Computed values

A (110) slab of RhCo4 (#139) (3.6-Å-thick slab) was studied in HSE, where its calculated band gap equals 0.00 eV.
A sheet of ZrSeTe (P63mc) (5 layers) was studied in r2SCAN+D3(BJ), where its mean distance to the nearest neighbour equals 2.760 Å, its height between the outermost atoms equals 29.78 Å and its mean spacing of the layers equals 6.614 Å.
PdIn2 (#12) was studied in TM, where its density of states within about 0.4 eV of the Fermi level equals 0.378 states/eV per atom.
A (010) slab of AgCoF4 (#65) (14.5-Å-thick slab) was studied in PBEsol+U (remark: not the ground state; doubtful: it includes the strain energy of another functional's geometry), where its surface energy equals 0.25 J/m2.